formula; symmetry; theory; result
Al2VZn; I-4m2; r²SCAN; "average Bader charge of V 0.28 e; average Bader charge of Zn -0.97 e; average Bader charge of Al 0.35 e"
Bi2In3Sn; C2/c; r2SCAN+rVV10; "average Bader charge of In 0.16 e; average Bader charge of Sn -0.08 e; average Bader charge of Bi -0.20 e"
Ag4HfZr; P4/mmm; r²SCAN; "average Bader charge of Hf 1.52 e; average Bader charge of Zr 1.46 e; average Bader charge of Ag -0.75 e"
F3O2Re; P2_1/c; r2SCAN+rVV10; "average Bader charge of Re 3.19 e; average Bader charge of O -0.67 e; average Bader charge of F -0.62 e"
Ag7PSe6 argyrodite; -; r²SCAN; "average Bader charge of Ag 0.31 e; average Bader charge of P 0.53 e; average Bader charge of Se -0.45 e"
Mg4Co7P6; Im-3m; r²SCAN; "average Bader charge of Mg 1.65 e; average Bader charge of Co -0.18 e; average Bader charge of P -0.90 e"
Ti5MnSn3; P63/mcm; r²SCAN; "average Bader charge of Ti 1.06 e; average Bader charge of Mn -1.05 e; average Bader charge of Sn -1.42 e"
CuLaSe2; P2/m; r2SCAN+rVV10; "average Bader charge of La 1.77 e; average Bader charge of Cu 0.37 e; average Bader charge of Se -1.07 e"
La3NpRb4Se8; R-3m; r2SCAN+rVV10; "average Bader charge of Rb 0.79 e; average Bader charge of La 1.85 e; average Bader charge of Np 1.82 e; average Bader charge of Se -1.32 e"
CaFePuO6; P-31c; r2SCAN+U; "average Bader charge of Ca 1.67 e; average Bader charge of Fe 1.92 e; average Bader charge of Pu 2.75 e; average Bader charge of O -1.06 e"
C16H21NO2; P2_1; r2SCAN+rVV10; "average Bader charge of C 0.18 e; average Bader charge of H 0.03 e; average Bader charge of O -1.19 e; average Bader charge of N -1.06 e"
Ga2I4KTl; P2/m; r2SCAN+rVV10; "average Bader charge of K 0.82 e; average Bader charge of Tl 0.57 e; average Bader charge of Ga 0.57 e; average Bader charge of I -0.63 e"
Ba4F2Te3; C2/m; r2SCAN+rVV10; "average Bader charge of Ba 1.47 e; average Bader charge of Te -1.39 e; average Bader charge of F -0.87 e"
Sc5Au2In4; Pbam; r²SCAN; "average Bader charge of Sc 1.47 e; average Bader charge of Au -1.81 e; average Bader charge of In -0.93 e"
RhRuV2; Amm2; r²SCAN; "average Bader charge of V 1.06 e; average Bader charge of Ru -0.98 e; average Bader charge of Rh -1.14 e"
Rb2ZnBiH; P21/m; r2SCAN+rVV10; "average Bader charge of Rb 0.74 e; average Bader charge of Zn 0.20 e; average Bader charge of Bi -1.12 e; average Bader charge of H -0.56 e"